crystal  symmetry  case  functional  formation enthalpy change ΔH$_{f}$ of the defect (q = -1, E$_{F}$ = E$_{VBM}$) at -1.5% hydrostatic volumetric strain [meV]  formation enthalpy change ΔH$_{f}$ of the defect (q = -1, E$_{F}$ = E$_{VBM}$) at +1.5% hydrostatic volumetric strain [meV]  E$_{form}$(ε = -1%) − E$_{form}$(ε = 0), uniaxial σ ∥ [110], q = -1, E$_{F}$ = E$_{V}$, lowest-energy orientation [meV]
diamond cubic Si  Fd-3m  B on Si's site next to interstitial C, in its lowest form at each charge  hybrid DFT (HSE06)  -37  34  -198